First-principles data

GaAl2N2As (I-4m2); PBEsol+D3(BJ); average DOS within approximately ±0.2 eV of the Fermi level: 0.154 states/eV per atom
L12 AuCu<sub>3</sub> (Pm-3m, #221), pressurized to 8 GPa; vdW-DF2; average DOS within approximately ±0.2 eV of the Fermi level: 0.286 states/eV per atom
AuCuAl (F-43m); WC; average DOS within approximately ±0.2 eV of the Fermi level: 0.361 states/eV per atom; average Fermi velocity: 11.60 10⁵ m/s
IrCuAl<sub>2</sub> (P4/mmm, #123); GGA-PBEsol; average DOS within approximately ±0.2 eV of the Fermi level: 0.266 states/eV per atom; average Fermi velocity: 7.203 10⁵ m/s; isotropic shear modulus μ (Hill approximation): 82.38 GPa; E<sub>Hill</sub>: 214.6 GPa; elastic constant C<sub>11</sub>: 266.8 GPa; elastic constant C<sub>12</sub>: 134.5 GPa
ZrRu<sub>3</sub> (Pm-3m, #221); r²SCAN; average DOS within approximately ±0.2 eV of the Fermi level: 0.998 states/eV per atom; average Fermi velocity: 5.091 10⁵ m/s; direction-averaged ω<sub>p</sub>: 7.535 eV; ρ<sub>0λ</sub> averaged over transport directions: 5.442 10⁻¹⁶ Ω m²
fluorite-type PtGa<sub>2</sub>; GGA-PBEsol; average DOS within approximately ±0.2 eV of the Fermi level: 0.377 states/eV per atom; average Fermi velocity: 10.58 10⁵ m/s; direction-averaged ω<sub>p</sub>: 8.263 eV; ρ<sub>0λ</sub> averaged over transport directions: 8.078 10⁻¹⁶ Ω m²
ZrAu2In (Fm-3m), on the lattice of ZrCu2In; LDA (VWN)+SOC; average DOS within approximately ±0.2 eV of the Fermi level: 0.308 states/eV per atom
hcp Zn (P63/mmc), at 4 GPa; GGA-PBEsol; average DOS within approximately ±0.2 eV of the Fermi level: 0.188 states/eV per atom; average Fermi velocity: 14.62 10⁵ m/s